{"compound": "Y4In2O(0 1 0)", "space_group": "P21/m", "system": "Y2In2O-terminated, with 2 Y beneath", "method": "DFT (r2SCAN)", "work function [eV]": 3.60}
{"compound": "BiMgO3(0 0 1)", "space_group": "P21/c", "system": "MgO-terminated, with MgO beneath, from the bulk band edges", "method": "DFT (r2SCAN)", "ionization potential [eV]": 6.08}
{"compound": "EuCuTeF(1 0 1)", "space_group": "P4/nmm", "system": "Te-terminated, with CuF beneath", "method": "DFT (r2SCAN)", "tensile surface stress averaged over directions [N/m]": 0.3}
{"compound": "Y3SbTe2(0 0 1)", "space_group": "Immm", "system": "Te-terminated, with Y beneath", "method": "r2SCAN+rVV10", "surface energy [J/m2]": 0.86}
{"compound": "Al0.367Ga0.633N", "space_group": "P63mc", "system": "random substitutional alloy", "method": "hybrid DFT (HSE06)", "computed band gap with spin-orbit coupling [eV]": 4.00, "computed gap bowing [eV]": 0.35}
{"compound": "rutile titania", "system": "(Mg_{Ti} + Al_{Ti}) complex", "method": "hybrid DFT (HSE06)", "remark": "sensitive to the host's soft mode; shallow levels aren't counted", "lowest stable charge [e]": -3}
{"compound": "Fe6Si(10-17)", "space_group": "R-3m", "system": "Fe6Si-terminated, with Fe6Si beneath", "method": "DFT (r2SCAN)", "surface energy [J/m2]": 2.34}
{"compound": "A-lanthanum(III) oxide", "system": "(Zr_{La} + Al_{La}) complex", "method": "PBE0", "remark": "the host may rearrange around Al_La–Zr_La(+2)", "binding energy (positive if they attract) (Al_La(+1) + Zr_La(+1) → Al_La–Zr_La(+2)) [eV]": 0.15}